## BaZnTi₂N₄ (Pc)
r2SCAN+rVV10 results
computed band gap: 1.91 eV

## ZrVO3 (Pnma)
r2SCAN+U results
volume: 10.9 Å³/atom

## double perovskite Sr₂CrOsO₆ (R3̄)
r²SCAN results
volume: 11.9 Å³/atom

## Mn₄Al₂B₄O₁₂Te (I4̄2m), (112)-oriented surface
r2SCAN+U results
surface energy: 1.08 J/m2

## ScZn₂Ga (P3)
r²SCAN results
formation energy: -0.44 eV/atom

## Sr₂Ca₂MnTiGe₂O₁₂ (P1)
r²SCAN results
largest atomic moment: 2.44 μB
lead of parallel spins over the best other order: -11 meV per magnetic atom

## CaPb3Se4 (Pm-3m)
r2SCAN+rVV10 results
magnetic moment: 0.00 μB/atom

## Sc₇Pd₃H₈ (P4/mmm)
r²SCAN results
density: 4.97 g/cm³
energy above competing phases: 10 meV/atom
cohesive energy: 4.08 eV/atom
states at Fermi level: 0.39 per eV per atom

## LaBiO2 (P-1)
r2SCAN+rVV10 results
formation energy: -2.50 eV/atom

## ZnMo₂O₆ (P321)
r²SCAN results
formation energy: -1.94 eV/atom

## Sr₂ZrSe₄ (Pbam)
r2SCAN+rVV10 results
magnetic moment: 0.00 μB/atom

## AgCrVO4 (P-1)
r2SCAN+U results
formation energy: -1.91 eV/atom

## LiBe₄In₄Al₅Si₆N₂₀ (Pc)
HSE results
computed least direct gap: 4.62 eV
energy above competing phases: 66 meV/atom

## Y4Co3Ni (Cc)
r²SCAN results
formation energy: -0.14 eV/atom

## PrScSiO5 (C2/c)
r²SCAN results
volume: 13.2 Å³/atom

## CuCoAuSe₃ (C2/m)
r2SCAN+rVV10 results
magnetic moment: 0.00 μB/atom